We ran HSE06 hybrid DFT on KVO2(SeO4)·H2O [P21/c] and found that its magnetic moment per atom is 0.00 μB/atom.
When Cr2PbTeO8 [Cmmm] is calculated with r2SCAN+U, the magnetic moment per atom is 0.00 μB/atom.